Calculated properties

Formula; Symmetry; Theory; Result
LaYZn2In2; P-3m1; r²SCAN; "elastic constant (C11) 143 GPa; elastic constant (C12) 37.8 GPa; elastic constant (C13) 38.6 GPa; elastic constant (C33) 84.7 GPa; elastic constant (C44) 49.2 GPa; elastic constant (C14) 6.6 GPa"
La2Ag3Zn4Al; P-4m2; r²SCAN; "elastic constant (C11) 100 GPa; elastic constant (C12) 55.3 GPa; elastic constant (C13) 71.7 GPa; elastic constant (C33) 92.3 GPa; elastic constant (C44) 24.7 GPa; elastic constant (C66) 6.5 GPa"
Sr3Ga2As4; C2/c; r2SCAN+rVV10; elastic constant (C46) -2.1 GPa
Sr8Rh2Pd; P-1; r²SCAN; "elastic constant (C24) -3.9 GPa; elastic constant (C25) -0.6 GPa; elastic constant (C26) 1.8 GPa; elastic constant (C34) -3.2 GPa; elastic constant (C35) -3.2 GPa; elastic constant (C36) -0.4 GPa"
Ba2PtAuAl4; Amm2; r²SCAN; "elastic constant (C11) 104 GPa; elastic constant (C12) 43.0 GPa; elastic constant (C13) 34.4 GPa; elastic constant (C22) 138 GPa; elastic constant (C23) 29.3 GPa; elastic constant (C33) 80.3 GPa"
NiRhPt; Cm; r²SCAN; "elastic constant (C44) 139 GPa; elastic constant (C55) 92.8 GPa; elastic constant (C66) 137 GPa; elastic constant (C15) 22.1 GPa; elastic constant (C25) 7.6 GPa; elastic constant (C35) -28.0 GPa"
Sc3SnS6; R-3; r²SCAN; elastic constant (C15) 4.1 GPa
Cr3PdN; P-4m2; r²SCAN; "elastic constant (C11) 265 GPa; elastic constant (C12) 104 GPa; elastic constant (C13) 79.6 GPa; elastic constant (C33) 275 GPa; elastic constant (C44) 75.1 GPa; elastic constant (C66) 73.9 GPa"
CoZr3S6; R-3; r²SCAN; elastic constant (C15) -9.6 GPa
BaGeS3; P21/c; r2SCAN+rVV10; "elastic constant (C44) 21.7 GPa; elastic constant (C55) 10.3 GPa; elastic constant (C66) 14.3 GPa; elastic constant (C15) -6.0 GPa; elastic constant (C25) -0.4 GPa; elastic constant (C35) -11.2 GPa"
A-site-ordered BaYMn2O6; C2/m; r2SCAN+U; "elastic constant (C44) 93.6 GPa; elastic constant (C55) 94.0 GPa; elastic constant (C66) 113 GPa; elastic constant (C15) -7.2 GPa; elastic constant (C25) -12.5 GPa; elastic constant (C35) -1.0 GPa"
BaRh2Cu; R3m; r²SCAN; "elastic constant (C11) 201 GPa; elastic constant (C12) 80.4 GPa; elastic constant (C13) 18.9 GPa; elastic constant (C33) 118 GPa; elastic constant (C44) 9.1 GPa; elastic constant (C14) 4.7 GPa"